{"formula": "glassy InGaZnO₄", "case": "O atom (bonded to 1 Ga and 2 Zn; 3.21 Å from the defect) at an O vacancy holding two H (charge +2; as one H on metal and a hydroxyl; the missing O was bonded to 1 In, 1 Ga and 1 Zn; nearest metals Ga at 1.8 Å, In at 2.4 Å, Zn at 2.5 Å, Zn at 3.0 Å and Ga at 3.6 Å)", "xc": "r²SCAN", "remark": "such values missed their lab check; a learned potential made the glass", "¹⁷O C_Q [MHz]": 4.27, "electric field gradient asymmetry parameter": 0.66}